monoclinic W₄Nb₃Mo in No. 8, biaxially strained by +0.75% in the (001) plane | r2SCAN meta-GGA | first-shell W bond distance (max.) 2.814 Å | out-of-plane strain normal to (001) -0.720 %